First-principles data

La2Ni3Au4 in Fmmm / DFT-r2SCAN / ΔE$_{f}$: -0.5 eV atom⁻¹
monoclinic InAl$_{2}$Sb$_{3}$ in Cc, no. 9, (010) surface, t$_{film}$ = 13.3 Å / DFT-PBEsol / valence band maximum below the vacuum level: 4.7 eV
tetragonal RuIrO$_{4}$ in I4$_{1}$md, no. 109, (110) surface, t$_{film}$ = 6.7 Å / DFT-r2SCAN / average DOS within approximately ±0.2 eV of the Fermi level: 0.751 states/eV per atom
In2AlGa5Sb2As6 in Fmm2 / DFT (LDA) (remark: doubtful: it includes the strain energy of another functional's geometry) / energy of mixing ΔE$_{mix}$ (reference states: InAl$_{3}$SbAs$_{3}$ and InGa$_{3}$SbAs$_{3}$, both in space group Pmm2): 6.227 meV/atom